First-principles data

| Compound | Space group | System | Method | Remark | Result |
|---|---|---|---|---|---|
| TiCrC | R3m | neutral Cr vacancy, 36-atom cell | DFT-r2SCAN | - | average DOS within approximately ±0.4 eV of the Fermi level 0.751 states/eV per atom |
| Nb-Mn-Re-Mo compound Nb<sub>8</sub>MnReMo<sub>2</sub> | C2/m | - | DFT-r2SCAN | - | formation enthalpy -0.1 eV atom⁻¹ |
| Co2N | Pbcn | neutral N vacancy, 24-atom cell, N-rich | PET-OMat-S (machine-learned potential) | - | defect formation energy 0.7 eV |
| Au8Ga3Sn2 | C2/m | (100) surface, 20.0 Å film | DFT-r2SCAN | - | surface energy 0.7 J m⁻² |
| Ni-Sn compound NiSn<sub>2</sub> | Fm-3m | - | rev-vdW-DF2 | doubtful | average DOS within approximately ±0.4 eV of the Fermi level 0.378 states/eV per atom |
| Mg-Ir-Al compound Mg<sub>2</sub>Ir<sub>2</sub>Al | Immm | (100) surface plane, 5.8-Å-thick slab | DFT-r2SCAN | - | surface energy 2.0 J m⁻² |
| magnesium yttrium germanide (Mg<sub>2</sub>YGe<sub>2</sub>) | I4/mmm | - | DFT-PBEsol | - | average DOS within approximately ±0.4 eV of the Fermi level 0.400 states/eV per atom |
| silver bismuth selenide (Ag<sub>3</sub>BiSe<sub>4</sub>) | Pmn2<sub>1</sub> | neutral V<sub>Se</sub> (site 1 of 3), 32-atom cell, chemical potentials of the pure elements | DFT-HSE06 | doubtful: it includes the strain energy of another functional's geometry | defect formation energy 0.3 eV |
| Zr-Co-Al compound Zr<sub>2</sub>Co<sub>3</sub>Al | P6<sub>3</sub>/mmc | (10-10) surface plane, 13.1-Å-thick slab | DFT (LDA) | doubtful: it includes the strain energy of another functional's geometry | surface energy 2.7 J m⁻² |
| manganese bismuth sulfide (MnBiS<sub>2</sub>) | C2/m | - | DFT-r2SCAN | - | average DOS within approximately ±0.4 eV of the Fermi level 0.452 states/eV per atom; spin polarization near the Fermi level 68.65 %; maximum site-projected spin moment 3.912 Bohr magnetons |
| Hf-V-Fe compound Hf<sub>2</sub>V<sub>3</sub>Fe | P6<sub>3</sub>/mmc | (10-10) surface plane, 4.4-Å-thick slab | HSEsol | doubtful: it includes the strain energy of another functional's geometry | surface energy 2.5 J m⁻² |
| hafnium chromium aluminum germanide (Hf<sub>3</sub>CrAl<sub>3</sub>Ge<sub>2</sub>) | P31m | neutral Hf<sub>i</sub>, 27-atom cell, chemical potentials of the pure elements | SCAN+rVV10 | doubtful: it includes the strain energy of another functional's geometry | defect formation energy 3.9 eV |
| La<sub>2</sub>Pd<sub>6</sub>BSn | C2/m | neutral V<sub>Pd</sub>, periodic cell with 30 atoms | DFT-r2SCAN | - | mean outward displacement of first-shell atoms from the defect site -0.103 Å; maximum displacement of a host atom from its unrelaxed position 0.282 Å |
| scandium indium nitride (ScInN<sub>2</sub>) | C2/c | neutral N<sub>i</sub>, periodic cell with 32 atoms | DFT-HSE06 | - | computed HOMO-LUMO energy gap ΔE<sub>HL</sub> 1.035 eV; net spin magnetisation per cell 1 Bohr magnetons; maximum site-projected spin moment 0.204 Bohr magnetons |
| LaCrAs2 | R-3m | (11-20) surface, 8.0 Å film | HSEsol | - | average DOS within approximately ±0.2 eV of the Fermi level 0.193 states/eV per atom; spin polarization near the Fermi level 59.22 %; maximum site-projected spin moment 3.544 Bohr magnetons |
| hafnium vanadium phosphide (HfV<sub>2</sub>P) | Cmcm | - | DFT-r2SCAN | - | a-axis length 3.352 Å; cell length b 9.534 Å; c lattice constant 7.429 Å; D<sub>calc</sub> 8.710 g cm⁻³; average nearest-neighbor distance ⟨d<sub>NN</sub>⟩ 2.452 Å; minimum distance between any two atoms 2.384 Å |